Computed values

When a Ga atom (bonded to 4 O; 3.87 Å from the defect) at an O vacancy holding one H (charge +1; as H on metal; the missing O was bonded to 2 Ga and 1 Zn; nearest metals Ga at 1.8 Å, Ga at 2.1 Å, Zn at 2.7 Å, In at 3.6 Å and In at 3.9 Å) in low-density amorphous InGaZnO4 (5.24 g/cm³) is calculated with LAK on r²SCAN geometries (remark: such values missed their lab check; a learned potential made the glass; the sign means little, as η is near 1), the quadrupole coupling C_Q of ⁷¹Ga is 16.8 MHz. We ran r²SCAN+rVV10 on MoCl5 adsorbed on a full inhibitor layer of trichloro(propyl)silane (bound by Si(nPr)Cl3 → SiC3H7* + 3 Cl*; 2.0 per nm²) on clean Mo(110) (1.54 nm² surface unit cell) (remark: not checked against measurements; the inhibitors move aside, over an unknown barrier) and found that its molecular adsorption energy (negative if bound) is -2.34 eV. When aluminum at the hafnium position neighboring hydrogen in an interstitial position in monoclinic hafnium oxide (lowest-energy structure taken separately for each charge) is calculated with DD-r²SCAN (remark: not checked against measurements), the relaxation volume (charge 0) is -1.4 Å³, the slope of the formation energy with tensile biaxial strain in the (001) plane (charge 0) is 157 meV/% and the slope of the formation energy with tensile strain under uniaxial stress along [100] (charge 0) is 2 meV/%. We ran RPBE-D3//r²SCAN+rVV10 on O3 on amorphous SiO2 carrying OSiMe3 and OH at 2.1 and 2.1 per nm², respectively (coverage 0.69 per nm², reacted: CH3O3 (with CH3 from the surface, on Si)) (remark: not checked against measurements; one small patch, and a learned potential made the glass; the surface is metastable, as it has a lower form; other products may be lower) and found that its reactive adsorption energy from the gas (negative if exothermic) is -2.46 eV. When rutile TiO2–ZrO2 with (001) superlattice ordering (1 and 3 cation planes in turn, stress-free, space group Cmmm) is calculated with DD-PBE0 on r²SCAN+rVV10 geometries (remark: not checked against measurements), the calculated band gap is 4.28 eV. When B on Si's site next to interstitial Fe in diamond cubic Si (Fd-3m) (charge 0, spin 3/2, about C3v symmetry, nucleus: B with 4 Si at 2.07 to 2.13 Å and 1 Fe at 2.26 Å, part of the defect, 2.26 Å from the atom with the most spin) is calculated with HSE, the quadrupole coupling eQVzz/h of ¹¹B is -0.40 MHz, the field-gradient asymmetry η is 0.00, the net spin on the atom (in its Voronoi cell) is 0.015 electrons, the net s spin on the atom (in its PAW sphere) is -0.003 electrons and the net p spin on the atom (in its PAW sphere) is 0.008 electrons. When solid Ta(iPr-famd)(NMe2)3(N3) (molecular crystal, space group P212121, 4 formula units per primitive cell) is calculated with rev-vdW-DF2 (remark: this method missed its lab check on differences between like compounds; this functional's sublimation energies depend on the pseudopotentials), the static sublimation energy (no vibrations) is 127.6 kJ/mol, the sublimation enthalpy at 298 K (estimated as the static energy minus 2RT) is 122.7 kJ/mol, the energy to separate the crystal into unrelaxed molecules is 133.5 kJ/mol and the energy change of a free molecule on relaxing from its shape in the crystal is -5.9 kJ/mol. When the Σ13 (0001) twist grain boundary in hcp Ru is calculated with RPBE (remark: the same calculation in r2SCAN missed its lab check), the grain boundary energy is 1.042 J/m². When an O atom (bonded to 1 In, 1 Ga and 2 Zn at 1.93 to 2.15 Å) in a-InGaZnO (In:Ga:Zn = 1:3:6) (defect-free, melt-quenched sample 4) is calculated with HSE06 on r²SCAN geometries (remark: such values missed their lab check; a learned potential made the glass), the quadrupole coupling C_Q of ¹⁷O is -3.03 MHz.